We ran rSCAN on Mg4Hg2STe5 (space group P3m1) (1 GPa) and found that its density of states within about 0.4 eV of the Fermi level is 0.256 states/eV per atom.